First-principles data

When chalcopyrite zinc silicon diphosphide (biaxially strained by -0.8% in the (001) plane) is calculated with PET-OMat-S+D3(BJ) (machine-learned potential), the energy relative to the unstrained cell is 1.074 meV/atom and the mean in-plane stress, positive in tension is -1.188 GPa. We ran PBEsol on Cd3ZnS2Te2 (R3m, No. 160) (biaxially strained by -1% in the (0001) plane) and found that its energy relative to the unstrained cell is 1.600 meV/atom and its mean in-plane stress, positive in tension is -0.928 GPa. When r-BN (R3m) (+3% shear strain between [1-100] and [11-20]) is calculated with GFN1-xTB (tight binding), the energy relative to the unstrained cell is 7.789 meV/atom and the shear stress is 8.999 GPa. We ran PBEsol on tetragonal strontium hafnium oxide (+1.5% [110] uniaxial strain) and found that its energy relative to the unstrained cell is 2.394 meV/atom and its uniaxial stress, positive in tension is 3.993 GPa. When In5GaP6 (P3m1, No. 156) (biaxially strained by +1% in the (0001) plane) is calculated with GFN1-xTB (tight binding), the energy relative to the unstrained cell is 2.024 meV/atom and the mean in-plane stress, positive in tension is 1.243 GPa. When PbGe2Si5 (Pmm2, No. 25) (ε = +2.4% along [001], all other strain components zero) is calculated with PET-OMAD-S (machine-learned potential), the energy relative to the unstrained cell is 4.142 meV/atom and the uniaxial stress, positive in tension is 2.441 GPa. When hcp titanium ([0001]–[11-20] shear strain: +4.5%) is calculated with MEAM (force field), the energy relative to the unstrained cell is 4.264 meV/atom and the shear stress is 1.723 GPa. We ran PET-OMat-S (machine-learned potential) on Ce3Ni2B2N3 (I4/mmm, No. 139) (biaxially strained by +0.5% in the (001) plane) and found that its energy relative to the unstrained cell is 0.562 meV/atom and its mean in-plane stress, positive in tension is 1.383 GPa. We ran r²SCAN on CdHg2S2Se (R3m, No. 160) (biaxially strained by -1.5% in the (0001) plane) and found that its energy relative to the unstrained cell is 3.588 meV/atom and its mean in-plane stress, positive in tension is -1.352 GPa. When TiCo4Pt (F-43m, No. 216) (-1.5% (111) biaxial strain, out-of-plane dimension fixed) is calculated with SevenNet-l3i5 (machine-learned potential), the energy relative to the unstrained cell is 3.300 meV/atom and the mean in-plane stress, positive in tension is -5.840 GPa. We ran EAM (force field) on Pt6AgAu (P4/mmm, No. 123) (biaxially strained by -1.5% in the (001) plane) and found that its energy relative to the unstrained cell is 4.360 meV/atom and its mean in-plane stress, positive in tension is -3.076 GPa. We ran MACE-MPA-0 (machine-learned potential) on L10 NiFe (-1.5% [100] uniaxial strain) (remark: not the ground state) and found that its energy relative to the unstrained cell is 2.157 meV/atom and its uniaxial stress, positive in tension is -4.131 GPa. We ran PET-OMat-S (machine-learned potential) on Mg8SeTe7 (Fmm2, No. 42) (biaxially strained by +0.75% in the (100) plane) and found that its energy relative to the unstrained cell is 0.684 meV/atom and its mean in-plane stress, positive in tension is 0.431 GPa. We ran PBEsol on Sn8GePb7 (P-4, No. 81) (biaxially strained by -1.6% in the (110) plane) (remark: doubtful) and found that its energy relative to the unstrained cell is 3.964 meV/atom. We ran PET-OMAD-S (machine-learned potential) on L12 Pt3Ag (-0.5% [110] uniaxial strain) and found that its energy relative to the unstrained cell is 0.217 meV/atom and its uniaxial stress, positive in tension is -0.931 GPa. When PdNiSn2 (P4mm, No. 99) (biaxially strained by +3% in the (001) plane) is calculated with PET-OMat-S (machine-learned potential), the energy relative to the unstrained cell is 14.09 meV/atom and the mean in-plane stress, positive in tension is 3.992 GPa.